First-principles data

When Fe3B2 [P4/mbm] is calculated with PET-OMat-S (machine-learned potential), the elastic tensor component C44 is 167.7 GPa, the Poisson's ratio (Voigt–Reuss–Hill average) is 0.277, the polycrystalline P-wave velocity is 7.174 km s⁻¹, the polycrystalline transverse sound velocity is 3.984 km s⁻¹ and the θD^el is 643.3 K.

When Y2FeIrGa4 [No. 38] is calculated with r2SCAN+rVV10 (remark: not the ground state; doubtful: it includes the strain energy of another functional's geometry), the formation enthalpy is -0.6 eV atom⁻¹.

We ran HISS on a (100) film of Mg2Ru2Sn (about 10 Å thick (on the ordered crystal's own axes), with Ag for the outermost Mg) (remark: doubtful: the cells may be in different spin or electronic states, so their differences needn't come from the stated change) and found that its DOS within ~0.2 eV of EF is 0.285 states/eV per atom.

We ran r²SCAN on indium-site silver in Mg2Pd9In [No. 123] (1 in 4) and found that its DOS within ~0.4 eV of EF is 0.786 states/eV per atom.